Within LDA, TiO₂ in the anatase structure with Ti-site substitution of 7 Ge per 8 f.u. (one quasi-random structure, cell and atomic positions fully optimized) (remark: the same calculation in r2SCAN+rVV10 missed its lab check; these methods wrongly put other TiO2 phases below rutile) is found to have an energy relative to rutile of 212.5 meV per formula unit.
Within r2SCAN+rVV10, anatase TiO₂ co-doped with 2 La on Ti and 2 F on O sites per 8 formula units (stress-free, lowest-energy arrangement identified) (remark: this method missed its lab check; the rutile cell is partly reconstructed; the anatase cell is partly reconstructed; these methods wrongly put other TiO2 phases below rutile) is found to have an energy relative to rutile of -175.7 meV per formula unit.